DFT results

compound	functional	remark	result
lone Ni adatom on a suspended h-BN sheet, one layer thick, with a tetravacancy of one N and its three neighbours, its 6 edge atoms each saturated with one H	HSE06+rVV10 on r2SCAN+rVV10 geometries	the same calculation in r2SCAN+rVV10 missed its lab check	saddle-point energy for passing through, measured from the free-atom limit 0.33 eV; energy at the top of the pass-through path measured from the adatom state on the pristine monolayer 0.56 eV
one Mg atom on free-standing graphene with a divacancy whose 4 rim atoms are replaced by O	HSE06+rVV10 on r2SCAN+rVV10 geometries	the same calculation in r2SCAN+rVV10 missed its lab check; the top is a crossing of two electronic states; may not be converged	saddle-point energy for passing through, measured from the free-atom limit -0.45 eV; energy at the top of the pass-through path measured from the adatom state on the pristine monolayer -0.28 eV
one Ni atom on free-standing monolayer 1H-MoSe2 with two Se vacancies, one in each face and as close as they can be	rev-vdW-DF2 on r2SCAN+rVV10 geometries	the same calculation in r2SCAN+rVV10 missed its lab check; the top is a crossing of two electronic states	saddle-point energy for passing through, measured from the free-atom limit -2.74 eV; energy at the top of the pass-through path measured from the adatom state on the pristine monolayer 0.27 eV
single Li atom on suspended single-layer 1T-HfSe2 with one V_Se in the top face	r2SCAN+rVV10	this method missed its lab check; may not be converged	saddle-point energy for passing through, measured from the free-atom limit -0.68 eV; energy of the penetration transition state referenced to bulk Li 0.94 eV; energy at the top of the pass-through path measured from the adatom state on the pristine monolayer 2.01 eV
one titanium atom on an unsupported 1T-PtSe2 monolayer with two selenium vacancies, one on each side, at the closest possible distance	rev-vdW-DF2 on r2SCAN+rVV10 geometries	the same calculation in r2SCAN+rVV10 missed its lab check; may not be converged	saddle-point energy for passing through, measured from the free-atom limit -6.23 eV
one tungsten atom on an unsupported 1T-HfSe2 monolayer with two selenium vacancies, one on each side, at the closest possible distance	RPBE on r2SCAN+rVV10 geometries	the same calculation in r2SCAN+rVV10 missed its lab check; may not be converged; includes a lasting relaxation of the sheet; the empty opening is metastable	saddle-point energy for passing through, measured from the free-atom limit -3.45 eV; energy at the top of the pass-through path measured from the adatom state on the pristine monolayer 0.39 eV
one Cr atom on a free-standing pristine HfSe2 monolayer with the octahedral 1T structure	r2SCAN+rVV10	this method missed its lab check; may not be converged	saddle-point energy for passing through, measured from the free-atom limit 0.58 eV; energy of the penetration transition state referenced to bulk Cr 4.33 eV
free-standing monolayer h-BN with a four-atom hole (one N and its three neighbours) whose 6 rim atoms are O-substituted, plus one adsorbed Ru atom	rev-vdW-DF2 on r2SCAN+rVV10 geometries	the same calculation in r2SCAN+rVV10 missed its lab check; the top is a crossing of two electronic states	saddle-point energy for passing through, measured from the free-atom limit -0.02 eV; energy at the top of the pass-through path measured from the adatom state on the pristine monolayer 1.14 eV